DFT results

We ran DFT (PBEsol) on the (100) face of ThCuAsO (space group P4/nmm) (5.9-Å-thick slab) and found that its surface energy γ is 1.54 J m-2.
We ran r2SCAN meta-GGA on the (100) surface of SrAg4 (space group I4/mmm) (4.3 Å film) and found that its surface energy γ is 0.74 J m-2.
When the (110) face of MgIr<sub>2</sub>In (space group Fm-3m) (4.5-Å-thick slab) is calculated with optB88-vdW (remark: doubtful: it includes the strain energy of another functional's geometry), the surface energy γ is 1.75 J m-2.
When the (100) face of Pt<sub>7</sub>ZnSi<sub>2</sub> (space group I4/mmm) (3.9-Å-thick slab) is calculated with HSE06 hybrid DFT (remark: doubtful: it includes the strain energy of another functional's geometry), the surface energy γ is 1.82 J m-2.
We ran HSE06 hybrid DFT on the (010) face of AgAuCuSn (space group P2<sub>1</sub>/m) (9.0-Å-thick slab) (remark: doubtful: it includes the strain energy of another functional's geometry) and found that its surface energy γ is 0.80 J m-2.
When the (11-20) surface of Hf2CN4 (space group P-3m1) (3.5 Å film) is calculated with HSE06 hybrid DFT, the surface energy γ is 1.22 J m-2.
We ran SOGGA on the (001) face of RuP<sub>3</sub> (space group P-1) (18.1-Å-thick slab) (remark: doubtful: it includes the strain energy of another functional's geometry) and found that its surface energy γ is 2.00 J m-2.
We ran DFT (PBEsol) on the (0001) face of Zn<sub>4</sub>Al<sub>3</sub> (space group P6<sub>3</sub>/m) (9.2-Å-thick slab) and found that its surface energy γ is 0.67 J m-2.
We ran PET-MAD-S 1.6 (machine-learned potential) on the (100) face of TaMo (space group C2/m) (11.9-Å-thick slab) and found that its surface energy γ is 3.11 J m-2.
When the (100) face of Ti<sub>2</sub>RuCoSi<sub>2</sub> (space group Pmn2<sub>1</sub>) (5.7-Å-thick slab) is calculated with HSE06 hybrid DFT (remark: doubtful: it includes the strain energy of another functional's geometry), the surface energy γ is 2.56 J m-2.
We ran PET-OMat-S (machine-learned potential) on the (11-20) face of Cd<sub>2</sub>Zn<sub>3</sub>S<sub>2</sub>Te<sub>3</sub> (space group R3m) (4.2-Å-thick slab) and found that its surface energy γ is 0.14 J m-2.
We ran HSE06 hybrid DFT on the (100) face of TaNb<sub>5</sub>W<sub>2</sub> (space group I4/mmm) (4.6-Å-thick slab) (remark: doubtful: it includes the strain energy of another functional's geometry) and found that its surface energy γ is 2.70 J m-2.
When the (110) face of V<sub>2</sub>Ni<sub>3</sub> (space group Cmcm) (8.3-Å-thick slab) is calculated with MEAM (force field), the surface energy γ is 2.30 J m-2.
We ran r2SCAN meta-GGA on the (100) face of CaCu<sub>2</sub>Al<sub>2</sub> (space group P4/nmm) (6.2-Å-thick slab) and found that its surface energy γ is 1.19 J m-2.
We ran r2SCAN meta-GGA on the (100) facet of tetragonal SmCu2Sn2 (space group P4/nmm, no. 129) (d_slab = 4.4 Å) (remark: doubtful: it includes the strain energy of another functional's geometry) and found that its surface energy γ is 0.86 J m-2.
We ran HSE06 hybrid DFT on the (100) face of AuAg<sub>2</sub>Sn (space group I-4m2) (4.3-Å-thick slab) (remark: doubtful: it includes the strain energy of another functional's geometry) and found that its surface energy γ is 0.67 J m-2.
When the (100) face of Sn<sub>2</sub>Si<sub>3</sub>C<sub>2</sub>Ge<sub>3</sub> (space group I-4m2) (5.6-Å-thick slab) is calculated with vdW-DF3-opt1 (remark: doubtful: it includes the strain energy of another functional's geometry), the surface energy γ is 1.16 J m-2.
We ran r2SCAN meta-GGA on the (100) surface of Au3GaSn (space group P21/m) (10.9 Å film) and found that its surface energy γ is 0.54 J m-2.
When the (010) face of Ca<sub>2</sub>MgPd<sub>2</sub> (space group Immm) (11.7-Å-thick slab) is calculated with DFT (PBEsol), the surface energy γ is 1.10 J m-2.
When the (100) surface of InAlS2 (space group I4/mcm) (11.7 Å film) is calculated with DFT-LDA, the surface energy γ is 0.34 J m-2.
We ran DFT (PBEsol) on the (100) surface of SrCa2Pd2 (space group P4/mbm) (15.8 Å film) and found that its surface energy γ is 0.73 J m-2.
We ran DFT (PBEsol) on the (101) face of YCu<sub>4</sub>Zn<sub>2</sub> (space group I4/mmm) (3.9-Å-thick slab) and found that its surface energy γ is 1.64 J m-2.
When the (010) face of WTi<sub>2</sub>VC<sub>4</sub> (space group C2/m) (4.5-Å-thick slab) is calculated with HSEsol (remark: doubtful: it includes the strain energy of another functional's geometry), the surface energy γ is 3.85 J m-2.
When the (11-20) face of CaPdCuGa (space group R3m) (17.1-Å-thick slab) is calculated with r2SCAN meta-GGA, the surface energy γ is 1.14 J m-2.
We ran HSE06 hybrid DFT on the (010) face of Nb<sub>2</sub>Co<sub>3</sub>Cu (space group Ama2) (4.1-Å-thick slab) (remark: doubtful: it includes the strain energy of another functional's geometry) and found that its surface energy γ is 2.22 J m-2.
When the (001) face of LaPdSn<sub>2</sub> (space group Cmcm) (6.9-Å-thick slab) is calculated with r2SCAN+SOC (remark: doubtful: it includes the strain energy of another functional's geometry), the surface energy γ is 0.91 J m-2.
We ran MACE-MPA-0 (machine-learned potential) on the (100) face of Na<sub>2</sub>TlPO<sub>4</sub> (space group I-42m) (14.1-Å-thick slab) and found that its surface energy γ is 0.50 J m-2.
We ran HISS on the (110) face of Zr<sub>8</sub>Sn (space group I4/mmm) (6.8-Å-thick slab) (remark: doubtful: it includes the strain energy of another functional's geometry) and found that its surface energy γ is 1.84 J m-2.
When the (11-20) face of Hf<sub>2</sub>CSe MAX phase (6.8-Å-thick slab) is calculated with DFT (PBEsol), the surface energy γ is 2.38 J m-2.
When the (100) face of CdHg<sub>2</sub>Zn<sub>2</sub>Se<sub>5</sub> (space group I-4m2) (6.3-Å-thick slab) is calculated with DFT-LDA (remark: doubtful: it includes the strain energy of another functional's geometry), the surface energy γ is 0.42 J m-2.
When the (100) face of Ti<sub>2</sub>RhSi<sub>2</sub> (space group P4/mbm) (12.2-Å-thick slab) is calculated with HSE06 hybrid DFT (remark: doubtful: it includes the strain energy of another functional's geometry), the surface energy γ is 2.50 J m-2.
We ran SevenNet-l3i5 (machine-learned potential) on the (001) surface of BaNi3Ga2 (space group P-1) (13.9 Å film) (remark: doubtful) and found that its surface energy γ is 0.43 J m-2.